Task: estimate the DFT (r2SCAN) result for the (100) face of triclinic sodium lithium molybdenum selenide Na3LiMo6Se8 (space group P-1, #2).
Answer: γ_surf 0.42 J/m2

Task: estimate the DFT (r2SCAN) result for the (11-1) face of monoclinic iron(III) tantalate (space group P2/c, #13).
Answer: γ_surf 1.02 J/m2

Task: estimate the r²SCAN+U+rVV10 result for the (01-2) face of monoclinic copper(II) oxide (space group C2/c, #15).
Answer: γ_surf 1.26 J/m2

Q: What does r²SCAN+rVV10 give for the (11-20) face of trigonal zinc tin telluride Zn26SnTe27 (space group P3m1, #156)?
A: The γ_surf is 0.38 J/m2.

Q: What does DFT (r2SCAN) give for the (010) face of orthorhombic Ca2VSbO6 (space group Cmc2_1, #36)?
A: The γ_surf is 0.58 J/m2.

Q: What does r²SCAN+rVV10 give for the (010) face of monoclinic Ag2CdSnTe3S (space group Cm, #8) (remark: perhaps lowered by a distortion)?
A: The γ_surf is 0.47 J/m2.

Q: What does DFT (r2SCAN) give for the (100) face of spinel LiTi2O4?
A: The γ_surf is 1.12 J/m2.

Task: estimate the DFT (r2SCAN) result for the (21-31) face of rhombohedral actinium tungsten oxide Ac6WO12 (space group R-3, #148).
Answer: γ_surf 0.64 J/m2

Task: estimate the DFT (r2SCAN) result for the (110) face of monoclinic Cs2GaAlSe3S (space group C2/c, #15).
Answer: γ_surf 0.31 J/m2

Task: estimate the r²SCAN+rVV10 result for the (122) face of triclinic Bi2B3Br3 (space group P1, #1).
Answer: γ_surf 0.18 J/m2

Q: What does DFT (r2SCAN) give for the (010) face of monoclinic Ba3La2GeS4 (space group Cm, #8)?
A: The γ_surf is 0.43 J/m2.

Q: What does r²SCAN+rVV10 give for the (100) surface of Cs2Cd3TeS3 (space group Pna21) (remark: may be polar)?
A: The γ_surf is 0.54 J/m2.

Task: estimate the DFT (r2SCAN) result for the (010) face of orthorhombic gallium aluminum nitride GaAl3N4 (space group Pmn2_1, #31).
Answer: γ_surf 2.17 J/m2

Q: What does r²SCAN+rVV10 give for the (211) face of cubic In3OTe (space group Pm-3m, #221) (remark: perhaps lowered by a distortion)?
A: The γ_surf is 0.11 J/m2.

Task: estimate the DFT (r2SCAN) result for the (110) surface of BaSr3HfTiO8 (space group Amm2).
Answer: γ_surf 1.04 J/m2

Task: estimate the r²SCAN+D4 result for the (0001) surface of CuTe (space group P-3m1).
Answer: γ_surf 0.16 J/m2

Q: What does DFT (r2SCAN) give for the (110) face of cubic Th-Pt-Sn compound ThPtSn (space group F-43m, #216)?
A: The γ_surf is 1.41 J/m2.

Task: estimate the DFT (r2SCAN) result for the (010) surface of Sc4Mg2HfTaAs8 (space group Cmmm).
Answer: γ_surf 0.69 J/m2

Q: What does DFT (r2SCAN) give for the (101) face of tetragonal chromium tin oxide Cr2SnO6 (space group P4_2/mnm, #136)?
A: The γ_surf is 1.01 J/m2.

Q: What does DFT (r2SCAN) give for the (110) face of antiperovskite La3InO?
A: The γ_surf is 1.10 J/m2.

Q: What does DFT (r2SCAN) give for the (201) face of B20 cobalt monosilicide (space group P2_13, #198) (non-spin-polarized)?
A: The γ_surf is 2.25 J/m2.

Task: estimate the DFT (r2SCAN) result for the (201) face of monoclinic Nb-Zn-Al compound Nb10ZnAl4 (space group P2/m, #10).
Answer: γ_surf 2.34 J/m2

Q: What does DFT (r2SCAN) give for the (1-10) face of triclinic Ba12Sr4Ca7Mo8O45(BO3) (space group P1, #1) (remark: perhaps lowered by a distortion)?
A: The γ_surf is 0.91 J/m2.

Q: What does r²SCAN+rVV10 give for the (001) face of L10 silver antimony telluride?
A: The γ_surf is 0.33 J/m2.